{"formula": "bare WC(0001), ending in W", "case": "ordered monolayer of the thiol C8H18S (R-SH → RS* + ½ H2, R = octyl), 3.9 × 10¹⁴ molecules/cm², 2 per cell", "xc": "r²SCAN+rVV10 on rev-vdW-DF2 geometries", "remark": "this kind of calculation missed its lab check; such changes were mostly too negative", "change in work function on coating [eV]": -2.41}
{"formula": "clean anatase TiO2(101) surface", "case": "ordered monolayer of the thiol C7H8S (R-SH → RS* + H*, R = benzyl, H* on a surface anion), 3.45 × 10¹⁴ molecules/cm², 2 per cell", "xc": "BEEF-vdW on rev-vdW-DF2 geometries", "remark": "this kind of calculation missed its lab check; such changes were mostly too negative; protons moved, so the layer isn't quite the equation's product", "change in work function on coating (the step in the vacuum level, with no band bending) [eV]": -1.48}
{"formula": "pristine Pt(111)", "case": "ordered monolayer of the carboxylic acid C7H6O2 (R-COOH → RCOO* + ½ H2, R = phenyl), 4.28 × 10¹⁴ molecules/cm², 2 per cell", "xc": "rev-vdW-DF2", "remark": "this kind of calculation missed its lab check; such changes were mostly too negative", "change in work function on coating [eV]": -2.23}
{"formula": "bare rutile SnO2(110)", "case": "ordered monolayer of the carboxylic acid C13H23F3O2 (R-COOH → RCOO* + H*, R = 12,12,12-trifluorododecyl, H* on a surface anion), 4.66 × 10¹⁴ molecules/cm², 2 per cell", "xc": "r²SCAN+rVV10 on rev-vdW-DF2 geometries", "remark": "this kind of calculation missed its lab check; sensitive to the slab's thickness; such changes were mostly too negative; not every molecule is bonded to the surface; protons moved, so the layer isn't quite the equation's product", "change in work function on coating (the step in the vacuum level, with no band bending) [eV]": -0.41}
{"formula": "pristine Ti(0001)", "case": "ordered monolayer of the amine C8H19N (R-NH2 → RNH2*, R = octyl), 4.49 × 10¹⁴ molecules/cm², 1 per cell", "xc": "optB88-vdW on rev-vdW-DF2 geometries", "remark": "this kind of calculation missed its lab check; r2SCAN+rVV10's magnetism here may be an artefact; such changes were mostly too negative; noisy by about 0.05 eV; without spin, though the layer may be magnetic", "change in work function on coating [eV]": -2.72}
{"formula": "bare (001)-oriented monoclinic HfO2 surface", "case": "ordered monolayer of the carboxylic acid C13H10O2 (R-COOH → RCOO* + H*, R = biphenyl-4-yl, H* on a surface anion), 2.53 × 10¹⁴ molecules/cm², 2 per cell", "xc": "rev-vdW-DF2", "remark": "this kind of calculation missed its lab check; such changes were mostly too negative; the surface may rebuild to a lower form; includes a rearrangement of the surface", "change in work function on coating (the step in the vacuum level, with no band bending) [eV]": -1.87}
{"formula": "clean (0001) facet of α-phase Al2O3", "case": "ordered monolayer of the carboxylic acid C8H8O2 (R-COOH → RCOO* + H*, R = benzyl, H* on a surface anion), 2.56 × 10¹⁴ molecules/cm², 1 per cell", "xc": "r²SCAN+rVV10 on rev-vdW-DF2 geometries", "remark": "this kind of calculation missed its lab check; such changes were mostly too negative", "change in work function on coating (the step in the vacuum level, with no band bending) [eV]": -1.42}
{"formula": "pristine Au(111)", "case": "ordered monolayer of the amine C8H19N (R-NH2 → RNH2*, R = octyl), 3.92 × 10¹⁴ molecules/cm², 2 per cell", "xc": "optB88-vdW on rev-vdW-DF2 geometries", "remark": "this kind of calculation missed its lab check; such changes were mostly too negative; noisy by about 0.05 eV; without the herringbone reconstruction; not every molecule is bonded to the surface", "change in work function on coating [eV]": -1.69}